Calculated properties

With r2SCAN ΔSCF on r2SCAN+rVV10 geometries, we obtain for a Sn atom (in a molecule with no bond to the surface; bonded to 4 N) of intact adsorbed Sn(NMe2)4 on α-cristobalite SiO2(101) with 4.9 single silanols per nm² (coverage 0.61 per nm²) (remark: its lab check passed, but had no case like this; its calibration, in a metal, may not carry over) a Sn 3d5/2 BE (vs. E_vac of the adsorbate-free surface, one-point calibration to experiment) of 492.76 eV.

Calculations on a surface Sn atom (bonded to 5 O; 1.6 Å below the surface's top heavy atom; one of 6 alike) of clean rutile-SnO₂(110) slab with PBEsol ΔSCF on r2SCAN+rVV10 geometries (remark: its lab check passed, but had no case like this; its calibration, in a metal, may not carry over; less sure, as electrons probably drifted into a level that the hole pulls down) yield a binding energy Eb of the tin 3d5/2 level with respect to the vacuum level on a scale anchored to one measured peak of 493.40 eV.